At the HSE level, Al₅BeZn₅Mg₄Li₄NaTe₂₀ [I-4] shows a calculated SOC-corrected band gap of 2.47 eV.